DFT (PBEsol) run on monoclinic Al4Ag8Y (space group C2/m, No. 12), Cu incorporated on the Ag sublattice (CuAg) (12-fold site), 1 in every 16 substituted finished: energy of substitution = 0.02 eV
DFT (r2SCAN) run on MgCd4Se5 (space group I-4), Sb substituting for Se (next to 4 Cd), 1 in 15 finished: total spin moment m_s of the cell = 1 Bohr magnetons, maximum local spin moment = 0.317 Bohr magnetons
PBEsol+DMFT run on Fe5Al8 (space group I-43m), Zn substituting for Fe (13-fold site), 1 in 10 finished: maximum dynamically screened moment of a d shell in the paramagnetic state = 1.279 Bohr magnetons, maximum short-time (τ = 0) d-shell moment = 2.044 Bohr magnetons
r²SCAN+rVV10 run on tetragonal NiPt3Ca2Ge4 (space group P-4m2, No. 115), neutral Pt vacancy (VPt) (4-fold site), supercell size: 30 atoms, reference: pure elements finished: E_f = 1.56 eV
PET-OMAD-S (machine-learned potential) run on monoclinic Ge9C (space group Cm, No. 8) finished: atomic volume = 20.1 A^3/atom
optB86b-vdW run on WFe2Al (space group P4/mmm) finished: DOS within ~0.2 eV of E_F = 0.952 states/eV per atom, avg. Fermi velocity v_F = 2.645 10⁵ m/s
r²SCAN+D3(BJ) run on trigonal MoWNbS6 (space group P3m1, No. 156), neutral S interstitial (S_i), supercell of 36 atoms finished: largest atomic shift in the host crystal = 0.560 Å
SCAN+rVV10 run on triclinic Bi2HgSn2 (space group P-1, No. 2) (remark: doubtful: it includes the strain energy of another functional's geometry) finished: formation energy from the elements = 0.07 eV atom⁻¹